First-principles data

According to GGA-PBE, a sheet of TaNbSn4Se12 (tantalum niobium tin selenide) (remark: doubtful: it includes the strain energy of another functional's geometry) has an enthalpy of mixing from the two-dimensional end members NbSn2Se6 and TaSn2Se6 of the same structure type of -0.705 meV per atom.